compound & symmetry & functional & heat of formation [eV atom⁻¹] \\
\hline
SrLa7Ni4Se8S8 & Cm & DFT (PBEsol) & -1.59 \\
Co$_2$AlRh$_3$Se$_2$S$_6$ & R$\bar{3}$m & r2SCAN+rVV10 & -0.69 \\
Li2MgGa & F-43m & DFT (r2SCAN) & -0.25 \\
PtZn4 & Cm & DFT (r2SCAN) & -0.35 \\
Li$_2$Pd$_3$B & P4$_1$32 & DFT (r2SCAN) & -0.45 \\
Li2Mn(CO3)F2 & Pbam & DFT (r2SCAN) & -2.32 \\
Sr3Ru2O7 & Ccce & DFT (r2SCAN) & -2.23 \\
CsZnTh$_2$SbTe$_4$ & I4/mcm & DFT (r2SCAN) & -1.08 \\
K$_3$TaNb$_2$B$_6$O$_{18}$ & Pc & DFT (r2SCAN) & -2.72 \\
ZnMo$_2$O$_4$ & Imma & r2SCAN+U & -1.83 \\
Sc$_2$Hg$_2$O & Fd$\bar{3}$m & r2SCAN+rVV10 & -1.51 \\
Cs$_2$Bi$_2$V$_2$WO$_{12}$ & C2/c & DFT (PBEsol) & -2.07 \\
RuAsSe & P21/c & r2SCAN+rVV10 & -0.50 \\
OsIr2ZnGa2Ge2 & P-4n2 & DFT (r2SCAN) & -0.28 \\
In2AlN3 & Cmc21 & DFT (r2SCAN) & -0.60 \\
NaPtRhO$_4$ & Pmmn & DFT (r2SCAN) & -1.06 \\